{"compound": "TiCuAl", "space_group": "P-6m2", "system": "(11-20) surface, 4.2 Å film", "method": "HSE06 hybrid DFT", "remark": "doubtful: it includes the strain energy of another functional's geometry", "surface energy [J/m2]": 1.85}
{"compound": "PdCs2S2", "space_group": "Immm, #71", "method": "GGA-PBEsol", "bulk modulus [GPa]": 34}
{"compound": "TiW2Si2C5", "space_group": "P3m1, #156", "method": "PBEsol+DMFT", "largest lasting moment of a d shell in the paramagnet [μB]": 0.105, "largest instantaneous moment of a d shell [μB]": 1.472}
{"compound": "AgPdMgSr", "space_group": "R3m, #160", "system": "Pt substitutional on Pd, 1 in 8", "method": "GGA-PBEsol", "substitution energy [eV]": -0.35}